Simulation summary

formula	case	method	remark	E$_{mix}$ (reference: Pt$_{3}$SeS$_{5}$ and Pd$_{3}$SeS$_{5}$ sheets of the same type) [meV atom⁻¹]
PdPt$_{2}$SeS$_{5}$	2D slab	r2SCAN	doubtful: it includes the strain energy of another functional's geometry	0.171